Task: estimate the HSE result for hexagonal ZrHfB₄ [P6/mmm].
Answer: density of states N(E) averaged over approximately EF ± 0.2 eV 0.095 states/eV per atom

Task: estimate the HISS result for the (110) surface plane of tetragonal NiMoNb₂ [P4/mmm] (4.5 Å film).
Answer: density of states N(E) averaged over approximately EF ± 0.2 eV 0.561 states/eV per atom

Task: estimate the rVV10 result for the (110) surface plane of tetragonal ZnNbSc₂ [P4/mmm] (4.3 Å film).
Answer: density of states N(E) averaged over approximately EF ± 0.2 eV 1.052 states/eV per atom

Task: estimate the r²SCAN result for the (010) surface plane of orthorhombic VZr₂N₃ [Immm] (6.7 Å film).
Answer: density of states N(E) averaged over approximately EF ± 0.2 eV 0.345 states/eV per atom, spin polarization near EF 33.60 % and largest local magnetic moment (spin contribution) 1.826 μ_B

Q: What does LDA give for Ni2CuAl4 [R-3m]?
A: The density of states N(E) averaged over approximately EF ± 0.2 eV is 0.342 states/eV per atom.

Q: What does TM give for the (112̄0) surface plane of hexagonal GaPtTi [P6₃/mmc] (6.5 Å film)?
A: The density of states N(E) averaged over approximately EF ± 0.2 eV is 0.986 states/eV per atom.

Task: estimate the GGA-PBEsol result for the (101) surface plane of tetragonal GaFeHf₄ [P4/mcc] (8.3 Å film).
Answer: density of states N(E) averaged over approximately EF ± 0.2 eV 1.192 states/eV per atom

Task: estimate the TM result for the (101̄0) surface plane of trigonal Zr₂HfC₃ [P3̄m1] (11.4 Å film).
Answer: density of states N(E) averaged over approximately EF ± 0.2 eV 0.444 states/eV per atom

Q: What does GGA-PBEsol give for tetragonal AlMoTaTi [P4mm]?
A: The density of states N(E) averaged over approximately EF ± 0.2 eV is 0.519 states/eV per atom, the mean magnitude of the group velocity on the Fermi surface is 3.000 10⁵ m/s, the GH is 78.98 GPa, the VRH Young's modulus is 205.0 GPa, the c11 is 276.3 GPa and the c12 is 127.0 GPa.

Q: What does GGA-PBEsol give for the (11-20) surface of RhCu3Al6 [P3m1] (4.1 Å film)?
A: The density of states N(E) averaged over approximately EF ± 0.2 eV is 0.483 states/eV per atom.

Task: estimate the r²SCAN result for the (100) surface plane of monoclinic Ni₅Ta [C2/m] (7.6 Å film).
Answer: density of states N(E) averaged over approximately EF ± 0.2 eV 1.169 states/eV per atom

Q: What does TM give for the (10-11) surface of Rh2AgSn4 [R-3m] (10.9 Å film)?
A: The density of states N(E) averaged over approximately EF ± 0.2 eV is 0.644 states/eV per atom.

Q: What does rev-vdW-DF2 give for the (110) surface plane of orthorhombic Al₄CuPdSc₂ [Amm2] (8.8 Å film)?
A: The density of states N(E) averaged over approximately EF ± 0.2 eV is 0.620 states/eV per atom.

Q: What does HSE give for the (110) surface plane of orthorhombic Ga₄PtY [Cmcm] (12.2 Å film)?
A: The density of states N(E) averaged over approximately EF ± 0.2 eV is 0.331 states/eV per atom.

Q: What does GGA-PBEsol give for LaSc5Zn4 [P4/mmm]?
A: The density of states N(E) averaged over approximately EF ± 0.2 eV is 1.065 states/eV per atom, the GH is 38.63 GPa, the VRH Young's modulus is 96.65 GPa, the c11 is 104.5 GPa, the c12 is 47.45 GPa and the c13 is 50.07 GPa.

Task: estimate the GGA-PBEsol result for the (001) surface plane of orthorhombic SnPdZr [Pnma] (11.8 Å film).
Answer: density of states N(E) averaged over approximately EF ± 0.2 eV 0.788 states/eV per atom

Task: estimate the HISS result for trigonal Ga₂Au₂ScY [P3̄m1].
Answer: density of states N(E) averaged over approximately EF ± 0.2 eV 0.258 states/eV per atom

Q: What does BLYP give for orthorhombic Ag₂AsSe₃ [Imm2]?
A: The density of states N(E) averaged over approximately EF ± 0.2 eV is 0.494 states/eV per atom.

Q: What does GGA-PBEsol give for the (001) surface of Mn5Co6Si [Immm] (5.9 Å film)?
A: The density of states N(E) averaged over approximately EF ± 0.2 eV is 1.193 states/eV per atom, the spin polarization near EF is 24.80 % and the largest local magnetic moment (spin contribution) is 3.242 μ_B.

Task: estimate the GGA-PBEsol result for rhombohedral Ni₄Pd₂Pt [R3m].
Answer: density of states N(E) averaged over approximately EF ± 0.2 eV 1.578 states/eV per atom, spin polarization near EF -74.88 % and largest local magnetic moment (spin contribution) 0.820 μ_B

Q: What does GGA-PBEsol give for tetragonal CuHf₃ [P4/mmm]?
A: The density of states N(E) averaged over approximately EF ± 0.2 eV is 0.820 states/eV per atom, the mean magnitude of the group velocity on the Fermi surface is 2.796 10⁵ m/s, the GH is 53.87 GPa, the VRH Young's modulus is 141.2 GPa, the c11 is 202.6 GPa and the c12 is 67.41 GPa.

Task: estimate the GGA-PBEsol result for the (112̄0) surface plane of rhombohedral Ni₂Co₂Fe [R3m] (3.7 Å film).
Answer: density of states N(E) averaged over approximately EF ± 0.2 eV 1.421 states/eV per atom and largest local magnetic moment (spin contribution) 2.904 μ_B

Task: estimate the PBEsol+SOC result for Ti2PdCu2Zn2 [R-3m].
Answer: density of states N(E) averaged over approximately EF ± 0.2 eV 0.476 states/eV per atom, largest local magnetic moment (spin contribution) 0.437 μ_B and magnitude of the largest atomic orbital magnetic moment 0.001 μ_B

Q: What does GGA-PBEsol give for the (010) surface plane of orthorhombic Zn₆Ni₅Co [Cmmm] (11.6 Å film)?
A: The density of states N(E) averaged over approximately EF ± 0.2 eV is 0.535 states/eV per atom.